Simulation summary

Bi4Ba2GeS10 in P42/mbc / r2SCAN+rVV10 / density: 5.69 g/cm³ / energy above competing phases: 19 meV/atom / cohesive energy: 3.87 eV/atom